Calculated properties

formula, system, theory, remark, out-of-plane polar cation-anion offset in cation plane 8 [Å]
zero-bias junction of FE HfO2(001) (Pca2_1) with Ti-terminated TiN(111) on both sides, "8 cation planes thick, rock-salt TiN strained to fit the film, abrupt single-domain model, polarization counted from cubic fluorite, with 1 O added for each outermost cation at its top interface, polarized toward the top interface, planes counted from the interface that the polarization points away from", r²SCAN+rVV10, not checked against measurements, 0.15